| formula | space group | case | method | remark | result |
|---|---|---|---|---|---|
| CrNaSe2 (11-20) surface | #160 | d_slab = 5.6 Å | PBEsol+DMFT | - | largest persistent d-electron local moment in the paramagnet 3.377 μ_B; highest instantaneous on-site magnetic moment of the d electrons 3.603 μ_B |
| RhKO2 | #166 | platinum substitutional on rhodium, 1-in-7 replacement | LAK | - | total spin moment m_s of the cell 1 μ_B; maximum site-projected spin moment 0.634 μ_B |
| Re3As7 | #229 | tin substitutional on arsenic (next to 1 As and 3 Re), 1-in-28 replacement | PET-OMat-S (machine-learned potential) | - | substitution energy 0.35 eV |
| CuAu2Pd5 | #55 | nickel substitutional on palladium (site 3 of 3), 1-in-20 replacement | r2SCAN | doubtful | total spin moment m_s of the cell 1.717 μ_B |